rev-vdW-DF2//r²SCAN+rVV10 run on amorphous SiO2 with a methylated surface, used as a model of SiOCH, having 2.8 Si-CH3 and 1.4 OH per square nanometer, reaction C3H9Si* + H2 → C3H10Si + H* at a full inhibitor layer of (diethylamino)trimethylsilane (bound by SiMe3(NEt2) + H* → SiC3H9* + C4H11N; 0.7 per nm²), A = 1.45 nm² per cell (remark: r2SCAN+rVV10 missed its lab check on layers' densities and losses; one patch of a glass that a learned potential made; the slab may have a lower form) finished: activation barrier from the adsorbed state = 2.57 eV, apparent barrier (transition state vs. separated reactants) = 2.49 eV, energy of the adsorbed products relative to the separated reactants = 0.88 eV, net reaction energy with reactants and products at infinite separation = 1.32 eV, desorption energy E_des of the gas-phase product = 0.44 eV